First-principles data

crystal; space group; case; theory; remark; result
dimerized Si(100) (2×1) fully covered by NH2/H pairs, one per dimer, with the NH2 groups in line along one side of the row; -; Si atom (bonded to 3 Cl and Si, and to N of the surface) of intact adsorbed Si2Cl6, θ = 0.85 nm⁻²; r2SCAN on r2SCAN+rVV10 geometries; -; "initial-state Bader charge of Si (no core hole) 2.40 e; final-state Bader charge of Si, including the core-hole charge 1.36 e; core-hole-induced increase in the adsorbate's Bader electron count (overestimates CT) 0.35"
4H-SiC; P6_3mc; Al-vacancy pair (AlSi–VC), 4H polytype, charge -1, on the C site with 4 Si at 1.88 to 1.90 Å and the Si site with 4 C at 1.88 to 1.89 Å, atom: Si with 3 C at 1.88 to 1.94 Å, 1.9 Å from the defect; r2SCAN; "the ground state's spin is unsure; the vacancy's electrons may be shared out unevenly"; "ground-state partial charge on silicon from Bader analysis 1.53 e; change in Si Bader charge relative to the perfect crystal -1.20 e"